DFT results

Q: What does PBE give for HfV3O8 (space group P-4m2)?
A: The enthalpy of formation is -2.61 eV/atom.

Q: What does CHGNet 0.3.0 (machine-learned potential) give for ReTe2 (space group Pa-3, no. 205)?
A: The volume per atom is 23.6 A^3/atom.

Task: estimate the rev-vdW-DF2 result for SnOS (space group P213) (+3% uniaxial strain along [110]) (remark: doubtful: the gap is so narrow that the bands may be crossed or inverted).
Answer: theoretical lowest direct bandgap 0.277 eV

Task: estimate the r2SCAN result for Co2N3 (space group P-3m1, no. 164).
Answer: DOS near EF (about ±0.2 eV) 0.780 states/eV per atom, spin polarisation of the electronic states near the Fermi level -40.34 % and highest spin moment of any atom 1.486 μB